With r²SCAN, we obtain for Cr substituting for Ga at the As core of a 90° Shockley partial in GaAs (F-43m) (Burgers vector 1/6⟨112⟩, line along ⟨110⟩, glide plane (111), core structure: glide set, with the double-period reconstruction, one defect per 16.0 Å of line) a distance from Cr to its nearest atom (at the core, charge -1) of 2.44 Å, a Löwdin charge of Cr (at the core, charge -1) of 0.82 e, a Hirshfeld moment of Cr (at the core, charge -1) of 3.65 μB, a distance of its best site from the core's centre (charge -1) of 0.7 Å and an excess Voronoi volume of its best site in the clean core (charge -1) of 3.0 %. Calculations on interstitial Cr at the perfect screw dislocation in Si (Fd-3m) (Burgers vector 1/2⟨110⟩, line along ⟨110⟩, core structure: glide set, reconstructed with a double period, one defect per 15.4 Å of line) with r²SCAN yield a distance from Cr to its nearest atom (at the core, charge +1) of 2.66 Å, a Löwdin charge of Cr (at the core, charge +1) of 0.79 e, a Hirshfeld moment of Cr (at the core, charge +1) of 3.89 μB, a distance of its best site from the core's centre (charge +1) of 1.3 Å and an excess Voronoi volume of its best site in the clean core (charge +1) of 4.7 %. With PBEsol, we obtain for substitutional Cr on the Mo site at the 1/2⟨111⟩ edge dislocation in Mo (Im-3m) (Burgers vector b = 1/2⟨111⟩, ξ = ⟨112⟩, glide on (110), linear defect density of 1 per 7.7 Å) a distance from Cr to its nearest atom (in the bulk) of 2.68 Å and a Löwdin charge of Cr (in the bulk) of 0.32 e.